Crystal & Symmetry & Case & Theory & Remark & Result \\
\hline
half-Heusler PtSbTb & - & - & HSE & - & net spin moment 2.0 μB/atom \\
BaFe2Si2 & I4/mmm & (100) surface, 8.1 Å film & r²SCAN & - & electronic density of states near the Fermi level (within about 0.2 eV) 0.480 states/eV per atom; spin polarisation in the vicinity of the Fermi level 5.79 %; largest single-site spin moment (m$_{max}$) 2.435 Bohr magnetons \\
Ti3Ni & Pm-3n & Mo substituting for Ti, 1 in 24 & PET-OMat-S (machine-learned potential) & - & substitution energy -0.1 eV \\
Ge$_2$SiTi$_6$ & #157 & arsenic-on-silicon substitution, 1 out of 6 & r²SCAN & - & a 6.886 angstrom; unit-cell edge length c 3.520 angstrom; average bond length at the dopant site (9 nearest neighbors) 2.590 angstrom; per-atom volume change ΔV/V$_0$ 0.081 % \\
MoIr5 & C2/m & (010) surface, 7.7 Å film & r²SCAN & - & average distance from each atom to its closest neighbor 2.605 angstrom; slab thickness d between the centres of the outermost atoms 5.654 angstrom; minimum nearest-neighbour distance 2.586 angstrom \\
IrLaZn & #187 & (11$\bar{2}$0)-oriented surface, 4.3 Å thick layer & r²SCAN & - & computed band gap E$_g$ 0.0 eV \\
L12 GaPu$_3$ & - & (111)-oriented surface, 7.7 Å thick layer & GGA-PBEsol & not the ground state & WF 3.3 eV \\
Au$_5$Hf & #65 & (100)-oriented surface, 13.0 Å thick layer & GGA-PBEsol & - & computed band gap E$_g$ 0.0 eV \\
P$_{12}$Ru$_4$Y & #204 & antimony-on-phosphorus substitution, 1 out of 24 & GGA-PBEsol & doubtful: the average over energy may be far from the value at the Fermi level itself, and can even change the other way & electronic density of states near the Fermi level (within about 0.4 eV) 0.169 states/eV per atom \\
CHfMoN & #157 & chromium-on-molybdenum substitution (6-fold site), doped with 16.7% chromium & r2SCAN+rVV10 & - & electronic density of states near the Fermi level (within about 0.4 eV) 0.425 states/eV per atom \\
HgIn2PbCl4 & C2/m & (010) surface, 6.5 Å film & HSE & - & computed band gap E$_g$ 2.5 eV \\
FeMn$_2$Sn & #63 & - & r²SCAN & doubtful: it includes the strain energy of another functional's geometry & mixing enthalpy with respect to P63/mmc Mn$_3$Sn and P63/mmc Fe$_3$Sn -9.188 meV/atom \\
Bi$_2$Cs$_2$MgSr & #115 & neutral bismuth self-interstitial, 24-atom cell, chemical potentials of the pure elements & r²SCAN & - & formation enthalpy 0.6 eV \\
Al$_4$GaN$_5$ & #71 & - & HISS & - & effective mass of electrons 0.51 m_0 \\
CaPtH4 & Immm & (100) surface, 7.7 Å film & HSE & - & valence band maximum below the vacuum level 6.0 eV \\
Na3Ca3AlSb4 & P63mc & neutral H interstitial, 44-atom cell, from the pure elements & MACE-MPA-0 (machine-learned potential) & - & formation enthalpy 0.6 eV \\